We ran mBEEF on Sr3InO (P63/mmc) (remark: doubtful: it includes the strain energy of another functional's geometry) and found that its formation energy is -1.39 eV/atom.

When orthorhombic TaTeSe3 (Ama2) is calculated with PBEsol, the formation energy is -0.48 eV/atom.

When orthorhombic Cu2BiSbS2F4 (Amm2) is calculated with PET-MAD-S 1.6 (machine-learned potential), the formation energy is -1.40 eV/atom.

When tetragonal CaIrGa6 (P4/mmm) is calculated with PBEsol, the formation energy is -0.40 eV/atom.

We ran MS1 on Mg2ZnO3 (P4/nmm) (remark: doubtful: it includes the strain energy of another functional's geometry) and found that its formation energy is -2.33 eV/atom.

We ran PET-OMat-S (machine-learned potential) on monoclinic Ca8Cu3Ni (Pm) and found that its formation energy is -0.12 eV/atom.

When trigonal CdZn2Se2Te (P3m1) is calculated with r2SCAN, the formation energy is -0.71 eV/atom.

We ran r2SCAN on tetragonal Pb2CdSnTe4 (P4mm) and found that its formation energy is -0.41 eV/atom.

When orthorhombic ZrNb7Ni (Imm2) is calculated with HSE06, the formation energy is 0.04 eV/atom.

We ran PBEsol on Ni7AgAu4In4 (P-43m) and found that its formation energy is -0.10 eV/atom.

We ran HSE06 on orthorhombic Ta3Al (Cmcm) (remark: doubtful: it includes the strain energy of another functional's geometry) and found that its formation energy is -0.23 eV/atom. In the lab, Ta3Al (phase not stated) shows a formation enthalpy of -37.2 kJ/mol (298 K, Knudsen effusion mass spectrometry).

When orthorhombic PbSnS2 (Pmmn) is calculated with HSE06 (remark: doubtful: it includes the strain energy of another functional's geometry), the formation energy is -0.43 eV/atom.

When ZrTaC (C2/m) is calculated with PET-MAD-S 1.6 (machine-learned potential), the formation energy is -0.71 eV/atom.

When hexagonal CaMgAl (P-62m) is calculated with HSE06 (remark: doubtful: it includes the strain energy of another functional's geometry), the formation energy is -0.17 eV/atom.

When hexagonal Zr3CoNi2Al3 (P-62m) is calculated with BLYP, the formation energy is -0.64 eV/atom.

When SnPt4Se10 (P-3m1) is calculated with OFR2 (remark: doubtful: it includes the strain energy of another functional's geometry), the formation energy is -0.43 eV/atom.

We ran r2SCAN on tetragonal LiCuAg2ZrSe4 (P-42m) and found that its formation energy is -0.83 eV/atom.

We ran optB86b-vdW on a two-dimensional crystal of monoclinic TiMoSe4 (C2/m) (1L) (remark: doubtful: it includes the strain energy of another functional's geometry) and found that its formation energy is -0.70 eV/atom.

When monoclinic Ni2MnFe (C2) is calculated with r2SCAN (remark: doubtful), the formation energy is -0.06 eV/atom.

When monoclinic ZrSn3Se8 (P2/m) is calculated with r2SCAN+rVV10 (remark: doubtful: it includes the strain energy of another functional's geometry), the formation energy is -0.68 eV/atom.

When rhombohedral Sr2AsCl (R-3m) is calculated with LDA, the formation energy is -1.94 eV/atom.

When tetragonal MnFe2Ni (I4/mmm) is calculated with r2SCAN (remark: doubtful: it includes the strain energy of another functional's geometry), the formation energy is 0.15 eV/atom.

When Mo2SSeTe2 (C2/m) is calculated with PET-MAD-S 1.6+D3(BJ) (machine-learned potential), the formation energy is -0.56 eV/atom.

When tetragonal Pt2PdNi6 (P42/mnm) is calculated with PET-OMat-S (machine-learned potential), the formation energy is -0.05 eV/atom.

When trigonal Cs3RbNa2As2 (P3m1) is calculated with r2SCAN, the formation energy is -0.47 eV/atom.

When monoclinic K2Ir2Te3Se (Cm) is calculated with PBEsol, the formation energy is -0.48 eV/atom.

When MgHg2O3 (P1) is calculated with LDA (remark: doubtful: it includes the strain energy of another functional's geometry), the formation energy is -1.33 eV/atom.

When tetragonal SrScSn (P4/nmm) is calculated with HSE06 (remark: doubtful: it includes the strain energy of another functional's geometry), the formation energy is -0.63 eV/atom.

We ran RPA@r2SCAN on β-MoSi2 (P6222) and found that its formation energy is -0.40 eV/atom. When MoSi2 (I4/mmm) is measured, the formation enthalpy is -31.48 kcal/mol, or -0.455 eV/atom (298 K).

When orthorhombic TiNbPd14 (Cmmm) is calculated with N12, the formation energy is -0.33 eV/atom.

When orthorhombic ordered PbS0.75Te0.25 (Fmmm) is calculated with PBEsol, the formation energy is -0.47 eV/atom.

We ran PBEsol on monoclinic Pt5Cu (C2/m) and found that its formation energy is -0.06 eV/atom.